First-principles data

| crystal | symmetry | theory | energy of formation [eV per atom] | observed |
|---|---|---|---|---|
| CdZn4Se5 | I-4m2 | r2SCAN meta-GGA | -0.82 | - |
| SrMgBiH | P3m1 | GGA-PBEsol | -0.58 | - |
| GaSn2TaO6 | R3 | HSE06 hybrid DFT | -1.99 | - |
| Hf2ZrSe6 | P-31m | r2SCAN meta-GGA | -1.56 | - |
| Ni3InC | Pm-3m | GGA-PBEsol | -0.10 | - |
| NbRhSb | P63mc | r2SCAN meta-GGA | -0.35 | - |
| calomel (mercurous chloride) | - | HSE06+D3 | -0.69 | formation enthalpy -265 kJ/mol for Hg2Cl2 (298 K) |
| Hf2InC MAX phase | P63/mmc | r2SCAN meta-GGA | -0.83 | - |
| TcAl2 | I4/mmm | r2SCAN meta-GGA | -0.45 | - |
| Lu3MnPd4 | Im-3m | r2SCAN meta-GGA | -0.80 | - |
| CuHg4Se5 | I-4m2 | r2SCAN+rVV10 | -0.19 | - |
| YBi2Te | Cmcm | rev-vdW-DF2 | -0.70 | - |